Q: What does r2SCAN+rVV10 give for N on S's site in 1T-HfS2 (P-3m1) (remark: this charge state isn't settled)?
A: The distance from the N atom to its nearest neighbour, Hf (charge 0) is 2.02 Å and the displacement of the N atom from the lattice site (charge 0) is 0.67 Å.